Formula	Space group	Case	Theory	Remark	Result
zircon-type ZrSiO₄	-	Y_Zr-Y_Zr complex, lowest formation energy configuration for each q	HSEsol	the supercell may bias an open shell's anisotropy; not checked against measurements	lowest principal value of the elastic dipole tensor for q = -1, EF = E_VBM (positive = expansive) 22.5 eV; elastic dipole tensor, middle principal component, q = -1, EF at VBM, positive if the defect expands the lattice 25.2 eV; largest principal value of the elastic dipole tensor in charge state -1 with the Fermi level at the VBM (positive for lattice expansion) 26.1 eV
uncovered, distorted (100) face of TaN in its cubic phase	-	surface Ta atom (bonded to 5 N, and to Cl of the adsorbate; 0.7 Å below the adsorbate-free surface's top heavy atom; one of 2 alike) beside intact adsorbed MoCl5, surface concentration Γ = 0.65 nm⁻²	RPBE ΔSCF on r2SCAN+rVV10 geometries	its lab check passed, but had no case like this; the thin slab distorts; the surface is metastable, as it has a lower form; may be in another magnetic state; the slab is probably too thin, so it may be 0.4 eV off	EB(Ta 4f7/2) − EB(substrate Ta 4f7/2) -0.01 eV
ZnF₂(110) surface with one added formula unit of ZnF₂	-	reaction ZnBr* + F* → ZnFBr(g) at the added Zn atom (originally bonded to 5 F), A = 1.65 nm² per surface cell	rev-vdW-DF2//r2SCAN+rVV10	not checked against measurements	desorption energy (E_des) of the etch product 1.60 eV
ordered Hf₀.₅Zr₀.₅O₂	#7	Al_Zr-Ti_Hf complex, polar orthorhombic phase, Hf and Zr in alternate (001) planes, charge -2, spin 1/2, about C1 symmetry, nucleus: Zr with 7 O at 2.05 to 2.23 Å, 3.4 Å from the atom with the most spin	DD-PBE0 on HSE06 geometries	-	spin density integrated over the atom's Voronoi cell 0.003 electrons
gallium nitride (GaN)	#186	Ca substituting for Ga at an undissociated basal screw dislocation, Burgers vector 1/3⟨11-20⟩, line along ⟨11-20⟩, core structure: shuffle set, in the middle of a six-membered ring, one defect per 12.7 Å of line	HSE06 on r2SCAN geometries	not checked against measurements	equilibrium charge state q at the dislocation core for EF = E_VBM + Eg/2 -1 e; lowest-formation-energy charge state in the bulk crystal, EF at midgap -1 e; charge transition level ε(0/-1) at the dislocation core, relative to the bulk VBM 0.54 eV; charge transition level ε(0/-1) in the bulk, relative to the VBM 0.31 eV
HCHO(ads) → HCO(ads) + H(ads) on acetylacetonate-covered Mo(110) (2.3 ligands/nm²)	-	1.75 nm² cell, acac: acetylacetonate	optB88-vdW//rev-vdW-DF2	the same calculation in rev-vdW-DF2 missed its lab check on clean surfaces' barriers; the layer has a lower arrangement that the search missed; any barrier to entering the layer is left out	ETS relative to the gas-phase reactant -1.59 eV
wurtzite AlN alloyed with Mg and Zr at 16.7% and 16.7% of the cation sites, respectively	-	(0001) film, biaxial strain ε = +1%, one Al₃₂Mg₈Zr₈N₄₈ quasirandom cell, lowest-lying unconstrained +P to −P path found, 48 f.u.	HSE06 on r2SCAN+rVV10 geometries	not checked against measurements	ferroelectric switching barrier 54.3 meV per formula unit
amorphous SnO2	-	reaction Sn-O + NH3 → Sn-NH2 + H-O of one molecule with one Sn-O bond, at one 2.05 Å bond picked for a low transition state, with the attacked Sn bonded to 5 O, and the leaving O to 3 Sn at angles of 106° and 126° to the bond	r2SCAN+rVV10	this method missed its lab check on reaction energies; a learned potential made the glass; other bonds change too; the search is unsure in glasses with a metal; the attacked bond doesn't fully break	Gibbs energy of reaction ΔrG (25 °C, all partial pressures 1 bar) 0.42 eV; Gibbs energy of reaction ΔrG (400 °C, all partial pressures 1 bar) 1.08 eV; Gibbs energy of reaction ΔrG (900 °C, all partial pressures 1 bar) 1.92 eV